{"compound": "Cp adsorbed on Ni(111)", "method": "rev-vdW-DF2", "minimum bond length from adsorbed-species carbon to surface nickel [angstrom]": 1.99, "max. C-C bond length (adsorbate) [angstrom]": 1.47}
{"compound": "CH3N(CH2)CH3 adsorbed on Al/Ni-terminated NiAl(110)", "method": "rev-vdW-DF2", "minimum bond length from adsorbed-species carbon to surface nickel [angstrom]": 2.03, "minimum bond length from adsorbed-species nitrogen to surface aluminum [angstrom]": 2.07, "longest C-N bond length in the adsorbate [angstrom]": 1.51}
{"compound": "SiFCH3 adsorbed on Ni-terminated δ-Ni2Si(100) (axes b < a < c)", "method": "rev-vdW-DF2", "minimum bond length from adsorbed-species carbon to surface nickel [angstrom]": 2.26, "minimum bond length from adsorbed-species hydrogen to surface nickel [angstrom]": 1.82, "minimum bond length from adsorbed-species silicon to surface nickel [angstrom]": 2.20, "shortest bond from adsorbate Si to surface Si [angstrom]": 2.88, "longest C-H bond length in the adsorbate [angstrom]": 1.14, "carbon–silicon bond length in the adsorbate [angstrom]": 1.91}
{"compound": "BMe3 adsorbed on bare NiSi(010), in the setting Pnma, whose b is the shortest axis", "system": "coverage 0.89 per nm², intact", "method": "rev-vdW-DF2", "remark": "may include a relaxation of the slab itself; the thin slab distorts; the surface is metastable, as it has a lower form", "min. d(C–Ni), adsorbate C to surface Ni [angstrom]": 2.26}